Task: estimate the ωB97X-D3(BJ) result for the transition state of the gas-phase ligand exchange ScCl3 + Si(CH3)3(N(CH3)2) → Sc(N(CH3)2)Cl2 + SiCl(CH3)3 (singlet path).
Answer: forming Si–Cl bond length 2.31 Å and Mayer bond order of the forming Si-Cl bond 0.64

Task: estimate the ωB97X-V result for a ligand-exchange intermediate for NiCl2(g) + SiH2Cl2(g) → NiHCl(g) + SiHCl3(g) (triplet state, old and new bonds both present).
Answer: silicon–chlorine distance for the bond that the reaction forms 2.17 Å and Mayer bond index of the Si-Cl bond that the reaction creates 0.87

Task: estimate the ωB97X-D3(BJ) result for the transition state of the gas-phase ligand exchange WH2Cl3 + SiH4 → WH3Cl2 + SiH3Cl (doublet path).
Answer: forming Si–Cl bond length 2.24 Å and Mayer bond order of the forming Si-Cl bond 0.75

Q: What does ωB97X-D3(BJ) give for the product complex of the gas-phase ligand exchange RhCl3 + SiH2Cl2 → RhHCl2 + SiHCl3 (singlet)?
A: The silicon–chlorine distance for the bond that the reaction forms is 2.08 Å and the Mayer bond index of the Si-Cl bond that the reaction creates is 1.02.